Simulation summary

Q: What does DFT (r2SCAN) give for YbCo2Al8 (No. 55)?
A: The formation energy is -0.4 eV per atom.